Simulation summary

When *SiCl2I → *SiCl2 + *I on NiSi2(111) (Si-terminated) is calculated with rev-vdW-DF2 (remark: not checked against measurements), the reaction energy with each species adsorbed separately is -0.02 eV. When dissociation of adsorbed N2 into 2 adsorbed N atoms on Ir(111) is calculated with optB88-vdW//rev-vdW-DF2 (remark: not checked against measurements), the reaction energy with each species adsorbed separately is 0.08 eV. We ran r²SCAN on r²SCAN+rVV10 geometries on the reaction Si-O + H2O → Si-OH + H-O of one molecule with one Si-O bond in Si36F8O68 model of FSG (SiOF) containing 7 atom % F (local geometry of one site picked for low-energy transition and final states: 1.63 Å bond from the attacked Si (4 O ligands) to the leaving O (bound to 2 Si, 123° apart)) (remark: the same calculation in r2SCAN+rVV10 missed its lab check on reaction energies; the glass is a bond-switching model) and found that its energy of the product minus that of the free molecule plus the empty glass is -0.28 eV. We ran rev-vdW-DF2 on the reaction SiCl3* → SiCl2* + Cl* on Si-terminated TaSi2(10-12) (remark: not checked against measurements) and found that its reaction energy with each species adsorbed separately is -0.25 eV. We ran HSE06-D3(BJ)//r²SCAN+rVV10 on the reaction N-H* + RuO4 → N-RuO3(OH)* on β-phase Si3N4(0001) covered by 6.0 OH and 6.0 NH per nm² (lateral cell area: 1.50 nm²) (remark: not checked against measurements; its electronic state is in doubt; the slab has a lower form) and found that its energy of the adsorbed products relative to the separated reactants is 1.54 eV. We ran rev-vdW-DF2 on the surface reaction H2(ads) + Cl(ads) → HCl(ads) + H(ads) on Si-terminated IrSi(011) (b < a < c setting) (remark: not checked against measurements) and found that its reaction energy with each species adsorbed separately is 0.73 eV. We ran optB88-vdW//r²SCAN+rVV10 on the reaction O-H* + HfCp2Me2 → O-Hf(C5H5)Me2* + CpH (HfCp2Me2 = bis(cyclopentadienyl)dimethylhafnium) on amorphous Al2O3 with 7.2 OH per nm² (1.11 nm² cell) (remark: not checked against measurements; one patch of a glass that a learned potential made; the slab has a lower form) and found that its energy of the adsorbed products relative to the separated reactants is -1.55 eV, its ΔE_rxn (separated reactants → separated products) is -0.71 eV, its annealed-surface reaction energy, separated reactants to separated products is -0.89 eV and its reaction energy for desorption of the gaseous product is 0.85 eV. We ran r²SCAN+rVV10//rev-vdW-DF2 on the reaction C2H2* → 2 CH* on N/Ti-terminated TiN(100) (remark: not checked against measurements) and found that its reaction energy with each species adsorbed separately is 0.97 eV. We ran rev-vdW-DF2 on the reaction NH2* + O* → NH* + OH* on Al-terminated γ-TiAl(110) (remark: not checked against measurements) and found that its reaction energy with each species adsorbed separately is 0.72 eV. We ran optB88-vdW//rev-vdW-DF2 on the decomposition of the HCl adsorbate to Cl and H adatoms on silicon-terminated tetragonal MoSi2(112) (remark: not checked against measurements) and found that its reaction energy with each species adsorbed separately is -1.80 eV. We ran HSE06-D3(BJ)//r²SCAN+rVV10 on the reaction SiH2CH3* → SiH(CH3)* + H* (decomposition of an adsorbed fragment; the group's H moves to a surface Ge atom that is three or more bonds from its site, and its Si atom bonds to a surface Ge atom that is two bonds from its site) at the two atoms of one dimer (Ge-SiH2CH3 and Ge-H) on otherwise adsorbate-free Si(001)-(2×1) capped by one monolayer of Ge (2.36 nm² slab cell) (remark: not checked against measurements; a state with two lone dangling bonds may have a lower, spin-polarized form) and found that its reaction energy is 0.17 eV. When the etch step (*Si)2(*SiCl)Si• + Br2(g) → (*Si)2(*SiCl)SiBr + Br(g) (the dangling bond taking Br from Br2) on Si(100)-(2×1), with one Cl on each dimer atom (1.18 nm² cell) is calculated with HSE06-D3(BJ)//r²SCAN+rVV10 (remark: not checked against measurements; without the halogen atom's spin-orbit coupling), the ΔE_rxn (separated reactants → separated products) is -1.44 eV and the reaction energy with products still adsorbed, relative to the separated reactants is -1.75 eV. We ran rev-vdW-DF2 on P(CH3)2(ads) → PCH3(ads) + CH3(ads) on Cu(111) (remark: not checked against measurements) and found that its reaction energy with each species adsorbed separately is 0.61 eV. We ran r²SCAN+rVV10 on the reaction H* + H* → H2(g) (recombinative desorption) at neighbouring atoms of two dimers in one row (Si-H and Si-H) on H-covered Si(001)-2×1, with one Sb atom in the nearest like top site that isn't bonded to the site (no H on Sb, 2.36 nm² cell) (remark: not checked against measurements) and found that its reaction energy ΔE_r to the isolated products is 2.31 eV, its reaction energy with products still adsorbed is 2.27 eV and its energy cost of desorbing the gaseous product from the surface is 0.04 eV. When the reaction [C2H5O]* + Hf(NMe2)4 → NMe2* + [C2H5O]Hf(NMe2)3 (Hf(NMe2)4 = tetrakis(dimethylamido)hafnium) at a full inhibitor layer of ethanol (bound by EtOH → C2H5O* + ½ H2; 5.9 per nm²), less one molecule per cell, on bare Mo(110) (1.54 nm² cell) is calculated with rev-vdW-DF2//r²SCAN+rVV10 (remark: not checked against measurements; the reference layer relaxed to a lower form), the energy of the adsorbed products relative to the separated reactants is -0.33 eV. When the reaction CH3* + H* → CH4(g) (recombinative desorption) at two bonded surface atoms (Ga-CH3 and N-H) on otherwise clean GaN(10-10), with one Al atom in the nearest like top site that isn't bonded to the site (1.32 nm² slab cell) is calculated with r²SCAN+rVV10 (remark: not checked against measurements), the reaction energy ΔE_r to the isolated products is 1.66 eV, the reaction energy with products still adsorbed is 1.40 eV and the energy cost of desorbing the gaseous product from the surface is 0.26 eV.